Calculated properties

Within r2SCAN meta-GGA, Rb4Ta5W10N20 [Amm2, no. 38] is found to have a modulus of rigidity (G) of 94 GPa and a Young's modulus of 247 GPa.
ZrMo2O8 [C2] was studied in r2SCAN+rVV10, where its ρ equals 4.86 g/cc, its decomposition energy ΔEd (compound minus competing phases) equals 81 meV per atom and its cohesive energy equals 6.19 eV per atom. In experiments on ZrMo2O8 (phase not stated), the density is 3.9 g/cm³.
Within r2SCAN+rVV10, Mg2ZnO3 [Immm, no. 71] is found to have a V/N of 9.4 Å³/atom.
Within r2SCAN meta-GGA, Ba2SrIrO6 [C2/m, no. 12] is found to have a largest site-resolved magnetic moment of 1.17 Bohr magnetons, a spontaneous magnetization of 0.00 T and an energetic preference for ferromagnetism over the lowest-lying alternative ordering of -39 meV per magnetic atom.
Within HSE06 hybrid DFT, ordered GaSb0.125As0.875 [F-43m, no. 216] is found to have a calculated Eg (with SOC) of 0.78 eV.
Within r2SCAN meta-GGA, HP2O3 [P-1] (no spin) is found to have an E_f of -1.52 eV per atom.
The (01-18) face of (SF6)(F2) [R-3, no. 148] was studied in r2SCAN+rVV10, where its E_surf equals 0.06 J/m^2.
Within r2SCAN+rVV10, ordered Cs0.5Na0.5Se [P63/mmc, no. 194] is found to have a V/N of 35.1 Å³/atom.
Rb2Pd3Se4 [Fmmm] was studied in r2SCAN meta-GGA, where its E_f equals -0.83 eV per atom.
Within r2SCAN+rVV10, the (010) surface of NaLiSn2N2 [Cm] is found to have an ionisation energy of 3.69 eV.
NbMoInB2 [Immm, no. 71] was studied in r2SCAN+rVV10, for its lowest face, where its γs equals 0.37 J/m^2 and its work function equals 4.28 eV.
Within r2SCAN+rVV10, Cs2ZnBe2Te4 [Ibam, no. 72] is found to have a modulus of rigidity (G) of 15 GPa and a Young's modulus of 38 GPa.
LaAcP2 [R-3m, no. 166] was studied in r2SCAN meta-GGA, where its V/N equals 29.7 Å³/atom.
Within r2SCAN+rVV10, AlOF [Pnma, no. 62] is found to have a magnetic moment per atom of 0.00 μB per atom.
Within HSE06 hybrid DFT, Zn2I3F [Cmc21] is found to have a calculated band gap Eg of 3.03 eV.
Within r2SCAN meta-GGA, W7TcSi2 [Pmma, no. 51] is found to have a bulk modulus of 296 GPa.